Computed values

| Formula | Case | Functional | Remark | Result |
|---|---|---|---|---|
| amorphous In-Ga-Zn-O (In:Ga:Zn = 5:1:3) | In atom (neighbours O at 2.11, 2.11, 2.12, 2.14 and 2.15 Å; nearest metal Ga at 3.05 Å; 4.4 Å from the defect) at an O vacancy (charge +1; the missing O was bonded to 3 In and 1 Zn; nearest metals Zn at 1.8 Å, In at 2.1 Å, In at 2.2 Å, In at 2.8 Å and Zn at 3.0 Å) | r2SCAN | a learned potential made the glass; it may ionize in a larger cell; this form is never the stable one in HSE06 | spin-up minus spin-down s-electron count in the atomic PAW sphere 0.007 electrons; p-projected spin density integrated over the atomic PAW sphere 0.003 electrons; spin-up minus spin-down d occupation in the atom's PAW sphere 0.001 electrons |
| amorphous-phase InGaZnO4 | H atom (neighbours Zn at 1.69 Å (which has 4 O), Ga at 2.18 Å (4 O); nearest O at 2.23 and 2.27 Å) at interstitial H (charge 0; as H on metal; nearest metals Zn at 1.7 Å, Ga at 2.2 Å, Zn at 2.8 Å, Ga at 2.8 Å and Ga at 3.0 Å) | HSE06 on r2SCAN geometries | a learned potential made the glass; this form is never the stable one in HSE06 | spin-up minus spin-down s-electron count in the atomic PAW sphere 0.229 electrons |
| amorphous In-Ga-Zn-O (In:Ga:Zn = 3:2:1) | Zn atom (neighbours O at 2.00, 2.02, 2.02, 2.08 and 2.25 Å; nearest metal Zn at 2.97 Å; 2.31 Å from the defect) at interstitial H (charge 0; as H on metal; nearest metals Zn at 1.7 Å, Zn at 2.3 Å, Ga at 2.9 Å, Ga at 3.2 Å and Ga at 3.3 Å) | HSE06 on r2SCAN geometries | a learned potential made the glass; the structure isn't a minimum in HSE06; this form is never the stable one in HSE06 | spin-up minus spin-down s-electron count in the atomic PAW sphere -0.002 electrons; p-projected spin density integrated over the atomic PAW sphere -0.002 electrons; spin-up minus spin-down d occupation in the atom's PAW sphere 0.009 electrons |
| amorphous In-Ga-O with In:Ga = 1:2 | O atom (neighbours Ga at 1.89 Å (which has 4 O), Ga at 2.01 Å (5 O), In at 2.16 Å (5 O), In at 2.37 Å (3 O); 4.93 Å from the defect) at an O vacancy holding one H (charge 0; as H on metal; the missing O was bonded to 2 In and 1 Ga; nearest metals Ga at 1.6 Å, In at 2.2 Å, In at 2.7 Å, Ga at 3.1 Å and Ga at 3.4 Å) | LAK on r2SCAN geometries | a learned potential made the glass; this form is never the stable one in HSE06 | spin-up minus spin-down s-electron count in the atomic PAW sphere 0.008 electrons; p-projected spin density integrated over the atomic PAW sphere 0.054 electrons |